Relaxed structures from a DFT study of these cases:
- cleavage on the (211) plane of CuBe (Pm-3m)
- the (211) surface of CuBe (Pm-3m); cut between atomic planes 1.09 Å apart, with Cu and Be outermost on both sides

They can include metastable forms, forms that only their symmetry keeps from distorting, and reference structures, such as a clean host or a free molecule. Many lattices were held, and may come from another functional. Learned potentials proposed many of the starting structures, and made any amorphous part.

A slab (15 Be and 15 Cu atoms), relaxed in r2SCAN with the first 8 atoms held:
30
Lattice="3.7785 0 0 0 4.6277 0 0 0 28.9" pbc="T T F"
Be 1.889 0.771 12.795
Cu 1.889 3.085 12.795
Cu 0 1.543 13.885
Be 0 3.856 13.885
Cu 1.889 0 14.976
Be 1.889 2.314 14.976
Be 0 0.771 16.067
Cu 0 3.085 16.067
Cu 1.889 2.926 6.444
Cu 0 1.495 7.333
Be 0 3.765 7.423
Cu 1.889 0.003 8.326
Be 1.889 2.276 8.493
Be 0 0.727 9.475
Cu 0 3.053 9.586
Cu 1.889 1.519 10.62
Be 1.889 3.858 10.572
Be 0 2.288 11.726
Cu 0 4.604 11.684
Cu 1.889 1.539 17.136
Be 1.889 3.848 17.184
Be 0 2.327 18.217
Cu 0 4.612 18.276
Be 1.889 0.801 19.277
Cu 1.889 3.121 19.41
Cu 0 1.548 20.334
Be 0 3.787 20.641
Cu 1.889 0.127 21.481
Be 1.889 2.364 21.543
Be 0 0.808 22.333

A slab (15 Be and 15 Cu atoms), relaxed in r2SCAN with the first 6 atoms held:
30
Lattice="3.7785 0 0 0 4.6277 0 0 0 27.8" pbc="T T F"
Be 1.889 0.771 12.794
Cu 1.889 3.085 12.794
Cu 0 1.543 13.885
Be 0 3.857 13.885
Cu 1.889 0 14.976
Be 1.889 2.314 14.976
Cu 1.889 3.031 6.42
Be 1.889 0.731 6.453
Be 0 3.977 7.215
Cu 0 1.632 7.267
Be 1.889 2.235 8.49
Cu 1.889 4.568 8.487
Be 0 0.807 9.475
Cu 0 3.107 9.478
Cu 1.889 1.507 10.63
Be 1.889 3.812 10.634
Cu 0 0 11.681
Be 0 2.319 11.679
Be 0 0.766 16.091
Cu 0 3.086 16.089
Cu 1.889 1.578 17.14
Be 1.889 3.901 17.136
Be 0 2.279 18.296
Cu 0 4.606 18.292
Be 1.889 0.851 19.281
Cu 1.889 3.145 19.283
Cu 0 1.453 20.503
Be 0 3.736 20.555
Be 1.889 2.354 21.318
Cu 1.889 0.054 21.35

A slab (30 Be and 30 Cu atoms), relaxed in r2SCAN with the first 12 atoms held:
60
Lattice="0 4.6277 0 -7.557 0 0 0 0 27.8" pbc="T T F"
Be -5.668 0.771 12.795
Be -1.889 0.771 12.795
Cu -5.668 3.085 12.795
Cu -1.889 3.085 12.795
Cu -3.779 1.543 13.885
Cu 0 1.543 13.885
Be -3.779 3.856 13.885
Be 0 3.856 13.885
Cu -5.668 0 14.976
Cu -1.889 0 14.976
Be -5.668 2.314 14.976
Be -1.889 2.314 14.976
Be -5.668 0.711 6.444
Be -1.889 0.711 6.444
Cu -5.668 3.01 6.414
Cu -1.889 3.01 6.414
Be -3.779 3.957 7.21
Be 0 3.957 7.21
Cu -3.779 1.61 7.265
Cu 0 1.61 7.265
Be -5.668 2.222 8.486
Be -1.889 2.222 8.486
Cu -5.668 4.557 8.481
Cu -1.889 4.557 8.481
Be -3.779 0.796 9.474
Be 0 0.796 9.474
Cu -3.779 3.095 9.475
Cu 0 3.095 9.475
Cu -5.668 1.5 10.629
Cu -1.889 1.5 10.629
Be -5.668 3.805 10.631
Be -1.889 3.805 10.631
Be -3.779 2.314 11.678
Be 0 2.314 11.678
Cu -3.779 4.622 11.68
Cu 0 4.622 11.68
Be -3.779 0.771 16.093
Be 0 0.771 16.093
Cu -3.779 3.091 16.09
Cu 0 3.091 16.09
Cu -5.668 1.585 17.142
Cu -1.889 1.585 17.142
Be -5.668 3.908 17.139
Be -1.889 3.908 17.139
Be -3.779 2.289 18.297
Be 0 2.289 18.297
Cu -3.779 4.618 18.295
Cu 0 4.618 18.295
Be -5.668 0.863 19.285
Be -1.889 0.863 19.285
Cu -5.668 3.156 19.289
Cu -1.889 3.156 19.289
Cu -3.779 1.475 20.506
Cu 0 1.475 20.506
Be -3.779 3.756 20.56
Be 0 3.756 20.56
Be -5.668 2.374 21.327
Be -1.889 2.374 21.327
Cu -5.668 0.075 21.356
Cu -1.889 0.075 21.356

A slab (30 Be and 30 Cu atoms), relaxed in r2SCAN with the first 16 atoms held:
60
Lattice="0 4.6277 0 -7.557 0 0 0 0 28.9" pbc="T T F"
Be -5.668 0.771 12.795
Be -1.89 0.771 12.795
Cu -5.668 3.085 12.795
Cu -1.89 3.085 12.795
Cu -3.779 1.543 13.885
Cu 0 1.543 13.885
Be -3.779 3.857 13.885
Be 0 3.857 13.885
Cu -5.668 0 14.976
Cu -1.89 0 14.976
Be -5.668 2.314 14.976
Be -1.89 2.314 14.976
Be -3.779 0.771 16.067
Be 0 0.771 16.067
Cu -3.779 3.085 16.067
Cu 0 3.085 16.067
Cu -5.684 2.945 6.446
Be -5.687 0.646 6.476
Be -3.805 3.837 7.337
Be -0.001 3.85 7.334
Cu -3.797 1.51 7.379
Cu -0.017 1.518 7.365
Cu -1.901 0.061 8.335
Be -1.895 2.381 8.359
Be -5.681 2.228 8.493
Cu -5.673 4.553 8.557
Be -3.746 0.763 9.53
Be -0.048 0.766 9.522
Cu -3.757 3.079 9.507
Cu -0.032 3.083 9.508
Cu -5.673 1.488 10.623
Cu -1.893 1.572 10.609
Be -1.891 3.894 10.59
Be -5.674 3.786 10.659
Be -7.549 2.311 11.687
Be -3.793 2.31 11.691
Cu -3.778 4.618 11.701
Cu -0.007 4.621 11.698
Cu -1.883 1.55 17.164
Cu -5.669 1.553 17.16
Be -5.654 3.861 17.171
Be -1.898 3.859 17.174
Cu -3.774 0.055 18.239
Be -3.773 2.385 18.203
Be -7.556 2.277 18.271
Cu -7.554 4.599 18.253
Be -5.701 0.78 19.331
Be -1.842 0.777 19.34
Cu -5.69 3.091 19.355
Cu -1.858 3.088 19.354
Cu -3.774 1.618 20.305
Be -3.766 3.942 20.369
Cu -7.546 1.482 20.526
Be -7.552 3.79 20.503
Cu -5.65 0.033 21.483
Cu -1.873 0.024 21.497
Be -5.642 2.334 21.525
Be -1.889 2.321 21.528
Be -3.76 0.897 22.386
Cu -3.763 3.225 22.416
